First-principles data

Pd₁₁SrSi [C2/m] by r2SCAN => mean Bader basin volume (Sr) 17.3 Å³, mean Bader basin volume (Pd) 16.9 Å³, mean Bader basin volume (Si) 10.7 Å³